Calculated properties

Q: What does r2SCAN give for AlInMnS4 (space group I-4, tetragonal) (at 600 kelvin)?
A: The cubic forces at classical thermal displacements percent of harmonic is 26, the four phonon percent of heat carrying phonons scattering is 15 and the tunnelling percent of conductivity is 3.

Q: What does r2SCAN+rVV10 give for cesium hexaiodoplatinate (space group Fm-3m, cubic)?
A: The isochoric specific heat at 298 K is 0.181 J/(g K).